1. monoclinic Na3Tm2InSe6 (space group C2/m), point defect V_Na, site 4g at 0 0.33 0: DD-RSH-CAM (remark: further charges may be stable; 4f levels left out) transition level above valence band (+1/-1) 0.44 eV, transition level below conduction band (+1/-1) 2.23 eV